Simulation summary

Formula; Space group; Case; Functional; Lattice constant a [Å]; Lattice constant c [Å]; Density [g/cm³]; Mean distance to the nearest neighbour [Å]; Shortest distance from Ge to its first shell of neighbours [Å]; Longest distance from Ge to its first shell of neighbours [Å]
trigonal GeSi₅; P3m1; -1% isotropic strain within the (0001) plane; DFT-PBE; 3.848; 19.33; 2.855; 2.369; 2.382; 2.438